## amorphous SiO2 with 4.1 OH groups/nm², C atom (in a molecule with no bond to the surface; bonded to 2 H and 2 C; one of 2 alike) of intact adsorbed BuOH, surface coverage 0.69 nm⁻²
HSE06 ΔSCF on r2SCAN+rVV10 geometries results
remark: not checked against measurements; one small patch, and a learned potential made the glass; the surface is metastable, as it has a lower form
core-level C 1s binding-energy shift (relative to C bonded to 2 H and 2 C in gaseous BuOH, 1.52 and 1.52 Å from its heavy neighbours): -0.69 eV